First-principles data

PBEsol predicts that a neutral vacancy on the Mg sublattice (V_Mg) (6-fold site) in Li₂Mg₃As₂Se in P4/mmm (supercell of 32 atoms) has a density of states within about 0.4 eV of the Fermi level of 0.356 states/eV per atom. r2SCAN predicts that Ta2ZrPtSe8 in C2 has a density of states within about 0.4 eV of the Fermi level of 0.503 states/eV per atom. r2SCAN gives a neutral vacancy on the Th sublattice (V_Th) in ThCu₂H₂ in P6/mmm (supercell of 30 atoms) a density of states within about 0.4 eV of the Fermi level of 0.374 states/eV per atom. PBEsol predicts that Ti₃Nb₂CN₄ in Cm has a density of states within about 0.4 eV of the Fermi level of 0.391 states/eV per atom. LAK gives Zr₃C₂N in Immm a density of states within about 0.4 eV of the Fermi level of 0.189 states/eV per atom. PBEsol predicts that RuTaO4 in Cmmm has a density of states within about 0.4 eV of the Fermi level of 0.615 states/eV per atom. SCAN gives FeW3 in Fm-3m a density of states within about 0.4 eV of the Fermi level of 0.594 states/eV per atom, a spin polarisation near the Fermi level of 21.57 % and a largest spin moment on one atom of 2.333 μB. PBEsol gives SnGeSi in P3̄m1 (remark: doubtful) a density of states within about 0.4 eV of the Fermi level of 0.092 states/eV per atom. LDA predicts that a neutral vacancy on the B sublattice (V_B) (site 3 of 3) in molybdenum diboride in P6₃/mmc (supercell of 48 atoms) has a density of states within about 0.4 eV of the Fermi level of 0.300 states/eV per atom. PBEsol predicts that C replacing B (C_B) (site 1 of 4) in Fe₃NiB₄ in Pm (C doping level: 6.25%) has a density of states within about 0.4 eV of the Fermi level of 0.656 states/eV per atom, a spin polarisation near the Fermi level of -46.46 %, a net spin moment of the cell of 8.551 μB and a largest spin moment on one atom of 0.909 μB. PBE predicts that Ti replacing Zr (Ti_Zr) in ZrTaSi₂ in R3̄m (1 in every 7 substituted) has a density of states within about 0.4 eV of the Fermi level of 0.521 states/eV per atom. PBE gives L12 Cu₃Pt a density of states within about 0.4 eV of the Fermi level of 0.412 states/eV per atom, a Drude plasma energy (mean over directions) of 6.491 eV, a resistivity times mean free path, ρλ (mean over directions) of 9.116 10⁻¹⁶ Ω m² and an energy of mixing from Pt and Cu in the Fm-3m structure of -135.7 meV/atom. PBE predicts that hexagonal dinickel phosphide has a density of states within about 0.4 eV of the Fermi level of 0.527 states/eV per atom. r2SCAN predicts that Hf₂CoCu in P4/mmm has a density of states within about 0.4 eV of the Fermi level of 0.809 states/eV per atom. PBE predicts that Pt3TeSe5 in P3m1 has a density of states within about 0.4 eV of the Fermi level of 0.294 states/eV per atom. r2SCAN gives WMoN₂ in P3m1 a density of states within about 0.4 eV of the Fermi level of 0.657 states/eV per atom. rev-vdW-DF2 gives TiZrS2Se2 in P-3m1 a density of states within about 0.4 eV of the Fermi level of 0.357 states/eV per atom. r2SCAN gives TiNbCo₄ in F4̄3m a density of states within about 0.4 eV of the Fermi level of 1.156 states/eV per atom, a spin polarisation near the Fermi level of 5.15 % and a largest spin moment on one atom of 1.410 μB. optB88-vdW predicts that B replacing Si (B_Si) in TaSiC₂ in P3m1 (B doping level: 25%) has a density of states within about 0.4 eV of the Fermi level of 0.390 states/eV per atom. revPBE gives CoNiSi₄ in Pmmn a density of states within about 0.4 eV of the Fermi level of 0.201 states/eV per atom. PBEsol predicts that In replacing Ta (In_Ta) in W₂CTa in R3̄m (1 in every 7 substituted) has a density of states within about 0.4 eV of the Fermi level of 0.508 states/eV per atom. PBEsol predicts that a neutral Pd-on-Co antisite (Pd_Co) in FeCoPd in Imm2 (supercell of 27 atoms) has a density of states within about 0.4 eV of the Fermi level of 1.046 states/eV per atom, a spin polarisation near the Fermi level of -59.89 %, a net spin moment of the cell of 42.22 μB and a largest spin moment on one atom of 2.802 μB. r2SCAN gives a neutral Co-on-Si antisite (Co_Si) in fluorite-type cobalt disilicide (supercell of 48 atoms) a density of states within about 0.4 eV of the Fermi level of 0.370 states/eV per atom, a spin polarisation near the Fermi level of -1.80 %, a net spin moment of the cell of 2.548 μB and a largest spin moment on one atom of 1.819 μB. PBEsol predicts that Pb replacing Ag (Pb_Ag) (11-fold site) in Ag₂CuSn in P2₁/m (doped with 25% lead, biaxially strained by -1.2% in the ordered crystal's own (001) plane) has a density of states within about 0.4 eV of the Fermi level of 0.331 states/eV per atom.